DFT results

At the r2SCAN level, the (010) surface of Sc2GaN3 (space group #71) (4.5 Å thick layer) (remark: doubtful: it includes the strain energy of another functional's geometry) shows a surface energy γ of 1.00 J/m2. At the EAM (force field) level, the (11-20) surface of NiAl (space group #166) (4.1 Å thick layer) shows a surface energy γ of 1.81 J/m2. According to PET-OMat-S (machine-learned potential), the (110) surface of tetragonal WSi2 (6.8 Å thick layer) has a surface energy γ of 2.08 J/m2. According to PBEsol, the (001) surface of CoFe (space group #74) (15.9 Å thick layer) has a surface energy γ of 2.65 J/m2. Experiment gives Ni (Fm-3m) a mean surface energy of 2.28 J/m² (crystal-vapor). At the PBEsol level, the (111) surface of Ni (4.0 Å thick layer) shows a surface energy γ of 2.28 J/m2. At the LDA level, the (001) surface of rock-salt PbTe (space group #225) (19.7 Å thick layer) (remark: doubtful: it includes the strain energy of another functional's geometry) shows a surface energy γ of 0.27 J/m2. Experimentally, Si3N4 (phase not stated) has a mean surface energy of 1.8 J/m² (powder, clean, not oxidised). At the LDA level, the (0001) surface of beta-Si3N4 (space group #176) (5.9 Å thick layer) (remark: doubtful: it includes the strain energy of another functional's geometry) shows a surface energy γ of 3.09 J/m2. At the WC level, the (010) surface of WNb (space group Cmmm) (18.2 Å film) (remark: doubtful: it includes the strain energy of another functional's geometry) shows a surface energy γ of 2.90 J/m2. At the PBEsol level, the (110) surface of ordered Hf0.5Zr0.5O2 (space group #88) (7.1 Å thick layer) (remark: doubtful: it includes the strain energy of another functional's geometry) shows a surface energy γ of 1.17 J/m2. According to WC, the (001) surface of rutile MoO2 (space group P42/mnm) (6.7 Å film) has a surface energy γ of 1.73 J/m2. At the PBE level, the (010) surface of Fe5Co (space group #65) (8.0 Å thick layer) shows a surface energy γ of 2.41 J/m2. At the PBE level, the (010) surface of ordered BiSbSe0.5Te2.5 (space group #8) (4.3 Å thick layer) (remark: doubtful: it includes the strain energy of another functional's geometry) shows a surface energy γ of 0.18 J/m2. At the LDA level, the (11-20) surface of NbP (space group #187) (8.2 Å thick layer) (remark: doubtful: it includes the strain energy of another functional's geometry) shows a surface energy γ of 2.72 J/m2. According to PBE, the (11-20) surface of GeSiCSn (space group P3m1) (3.7 Å film) has a surface energy γ of 0.69 J/m2. Experiment gives SiO2 (phase not stated) a mean surface energy of 0.307 J/m² (silica). According to SevenNet-l3i5 (machine-learned potential), the (100) surface of rutile-type SiO2 (4.2 Å thick layer) has a surface energy γ of 0.99 J/m2. At the PET-OMAD-S (machine-learned potential) level, the (11-20) surface of C7Si (space group #156) (4.0 Å thick layer) shows a surface energy γ of 2.45 J/m2. When Mo (Im-3m) is measured, the mean surface energy is 1.96 J/m² (solid at melting point). At the PET-OMat-S (machine-learned potential) level, the (110) surface of Mo (11.1 Å thick layer) shows a surface energy γ of 2.78 J/m2. According to PBEsol, the (100) surface of MnCoB2 (space group #31) (6.0 Å thick layer) has a surface energy γ of 3.36 J/m2. At the PET-OMAD-S (machine-learned potential) level, the (110) surface of Au3Cu (space group P4/mmm) (8.1 Å film) shows a surface energy γ of 1.31 J/m2. At the PBEsol level, the (100) surface of NbWGe2Si2 (space group #12) (16.3 Å thick layer) shows a surface energy γ of 1.95 J/m2. At the PBEsol level, the (10-10) surface of MgZn5O6 (space group P31m) (4.9 Å film) shows a surface energy γ of 1.09 J/m2. At the PBE level, the (010) surface of C54-TiSi2 (10.2 Å thick layer) (remark: doubtful: it includes the strain energy of another functional's geometry) shows a surface energy γ of 1.91 J/m2. According to PBEsol, the (11-20) surface of TiMoN2 (space group P-6m2) (8.5 Å film) has a surface energy γ of 2.91 J/m2. According to PET-OMat-S (machine-learned potential), the (111) surface of L12 Pt3Zn (6.7 Å thick layer) has a surface energy γ of 1.40 J/m2. According to PET-OMat-S (machine-learned potential), the (11-20) surface of ScCoTeSe (space group #156) (7.4 Å thick layer) has a surface energy γ of 0.54 J/m2. According to PBE, the (010) surface of ordered Sc0.75In0.25N (space group #12) (4.8 Å thick layer) (remark: doubtful: it includes the strain energy of another functional's geometry) has a surface energy γ of 2.53 J/m2. According to PBE, the (100) surface of CoZrP2 (space group P4/nmm) (3.6 Å film) has a surface energy γ of 1.46 J/m2. At the PBEsol+D3(BJ) level, the (101) surface of rutile GeO2 (space group P42/mnm) (7.3 Å film) (remark: doubtful: it includes the strain energy of another functional's geometry) shows a surface energy γ of 2.15 J/m2. At the SevenNet-l3i5 (machine-learned potential) level, the (100) surface of NbWSi4 (space group C2/m) (16.1 Å film) shows a surface energy γ of 1.58 J/m2. At the PBE level, the (11-20) surface of β-NaS (6.7 Å thick layer) (remark: doubtful: it includes the strain energy of another functional's geometry) shows a surface energy γ of 0.44 J/m2. At the TPSS level, the (11-20) surface of NaSnP (space group P63mc) (7.9 Å film) (remark: doubtful: it includes the strain energy of another functional's geometry) shows a surface energy γ of 0.53 J/m2. According to PBE, the (110) surface of IrRhZnGe (space group F-43m) (4.3 Å film) has a surface energy γ of 1.29 J/m2.